DFT results

At the DFT-PBE level, Ta2VRu3 (P2/m) shows a theoretical density of 12.93 g cm⁻³, a cohesive energy per atom of 7.26 eV/atom and a DOS at EF of 0.97 per eV per atom.

At the DFT-r2SCAN level, RbLuS2 (R-3m) shows an energy change ΔE on giving off solid S of 4.21 eV/atom and a mass fraction released as S in the first step of 19.8 %.